## gas-phase abstraction Rh(acac)3 + OH → Rh(CH3C(O)CHC(CH2)O)(acac)2 + H2O, acac: acetylacetonate
PW6B95-D3(BJ)//ωB97X-D3(BJ) results
remark: the same calculation in ωB97M-V missed its lab check on activation energies
activation enthalpy at 298 K relative to the separated reactants on the doublet surface: -18.1 kJ/mol

## pristine copper (111) substrate, surface Cu atom (bonded to 9 Cu, and to C of the adsorbate; 0.1 Å above the adsorbate-free surface's top heavy atom; one of 2 alike) beside intact adsorbed W(CO)6, surface coverage 1.14 nm⁻²
RPBE ΔSCF on r2SCAN+rVV10 geometries results
remark: its lab check passed, but had no case like this; at best metastable, as a reacted form is lower
Cu 2p3/2 core-electron binding energy (CEBE) from EF on a scale anchored to one measured line: 933.37 eV
binding energy offset of the copper 2p3/2 photoemission peak from the substrate's own peak: 0.56 eV

## aqueous-phase scission of the boron–nitrogen bond in B(OH)2-NHSiH3 (a molecular model for SiBN) by the HF2⁻ ion, associative pathway, 3 additional explicit waters, etchant concentration 1 mol/L
ωB97M-V/SMD//B3LYP-D4 results
remark: this method missed its lab check
gas-phase electronic term ΔE‡_gas of the Gibbs energy of activation at 25 °C: -39.2 kJ/mol
continuum solvation term of the activation Gibbs energy ΔG‡ at 25 °C: 49.4 kJ/mol
ΔZPE term of the free-energy barrier ΔG‡ at 25 °C: 5.7 kJ/mol
thermal enthalpy component of the free energy barrier at 25 °C: 0.7 kJ/mol
entropy term (-TΔS) of the free energy barrier at 25 °C: 50.3 kJ/mol

## Si0.5Ge0.5(100)-2×1 surface with one hydrogen atom bonded to each end of every dimer, reaction AsH3 → AsH2* + H* (opening one of the surface's Si-Ge bonds), A = 1.22 nm² per cell
HSE06-D3(BJ)//r2SCAN+rVV10 results
remark: not checked against measurements; one random arrangement of the alloy
reaction energy from the separated reactants to the adsorbed products: -0.56 eV

## ZnCl2(ads) → ZnCl(ads) + Cl(ads) on Rh(111) at a Zn precoverage of 11.9 nm⁻², in-plane cell area 1.01 nm²
optB88-vdW//rev-vdW-DF2 results
remark: the same calculation in rev-vdW-DF2 missed its lab check on clean surfaces' barriers; the surface itself rearranges
apparent activation energy relative to the gas-phase reactant: -2.94 eV

## adsorbed CCCC on Ni/Si-terminated NiSi(111)
optB88-vdW//rev-vdW-DF2 results
remark: the same calculation in rev-vdW-DF2 missed its lab check
reaction energy of formation from gaseous CH4 and gaseous H2: 7.33 eV

## Sn cluster with 4 atoms on Mo(110), lowest-energy 2D structure, lying flat
r2SCAN+rVV10 results
shortest Sn-Sn bond length in the cluster: 2.99 angstrom
minimum distance to surface Mo atoms: 2.74 angstrom
qB(cluster): -0.38 e
net Hirshfeld spin moment of the cluster: 0.0 μB
E_adh, frozen free-cluster reference (positive = bound): 12.93 eV

## hydroxylated α-cristobalite SiO2(101) with 4.9 single silanols per nm², reaction O-Hf(MeCp)2(OMe)* + H2O → O-Hf(MeCp)(OH)(OMe)* + MeCpH (co-reactant's ligand exchange; following O-H* + Hf(MeCp)2Me(OMe) → O-Hf(MeCp)2(OMe)* + CH4; the grafted Hf is bonded to one O of the surface), A = 1.63 nm² per surface cell
transition-state theory on ωB97M-V//r2SCAN+rVV10 results
remark: r2SCAN+rVV10 missed its lab check on barriers; a higher saddle may lie on the way
base-10 logarithm of the per-site rate (s⁻¹, per free site) of barrier crossing from the gas at 1 Torr and 100 °C: -6.3
base-10 logarithm of the per-site rate (s⁻¹, per free site) of barrier crossing from the gas at 1 Torr and 200 °C: -4.5
base-10 logarithm of the per-site rate (s⁻¹, per free site) of barrier crossing from the gas at 1 Torr and 300 °C: -3.3
base-10 logarithm of the per-site rate (s⁻¹, per free site) of barrier crossing from the gas at 1 Torr and 400 °C: -2.4
log10 of the rate coefficient in s⁻¹ for crossing the barrier out of the adsorbed state at 100 °C: -3.6
log10 of the rate coefficient in s⁻¹ for crossing the barrier out of the adsorbed state at 200 °C: -0.1

## an O vacancy near the interface of amorphous SiO2 on amorphous InGaZnO4, 4.3 Å into the amorphous SiO2 from interface 2, at a site bonded to 2 Si, Fermi level at the VBM of amorphous InGaZnO4, against O2 molecules
HISS results
remark: one site in one model; not converged with the cell's size; not checked against measurements
E_form(q = +1): 3.98 eV

## silicon, interstitial Cl paired with a substitutional S impurity (Cl_i–S_Si), charge 0, spin 1/2, about Cs symmetry, nucleus: S with 2 Si at 2.18 Å, part of the defect, 3.28 Å from the atom with the most spin
r2SCAN on HSE06 geometries results
remark: the isotropic part lacks core polarization
³³S hfcc a_iso: 23.3 MHz
uniaxial hyperfine constant (A∥ − a)/2 of sulfur-33: 0.94 MHz

## atomic Cl adsorbed on bare tetragonal SrTiO3(001), SrO-ended, coverage of 0.83 nm⁻²
r2SCAN+rVV10 results
remark: the real surface's reconstruction is left out
net Bader charge of the adsorbate: -0.73 e
adsorption-induced change in vacuum level, ΔE_vac: 0.99 eV
modulus of the adsorbate's Hirshfeld-projected spin magnetic moment: 0.17 μB

## In-Ga-Zn oxide (amorphous, 1:3:2 metal atomic ratio), Zn atom (bonded to 4 O; 3.81 Å from the defect) at an O vacancy holding two H (charge +2; as one H on metal and a hydroxyl; the missing O was bonded to 1 In, 1 Ga and 2 Zn; nearest metals Ga at 1.7 Å, Zn at 2.1 Å, Zn at 2.3 Å, In at 2.8 Å and Ga at 3.5 Å)
LAK on r2SCAN geometries results
remark: such values missed their lab check; a learned potential made the glass
electric quadrupole interaction constant C_Q(⁶⁷Zn): 27.1 MHz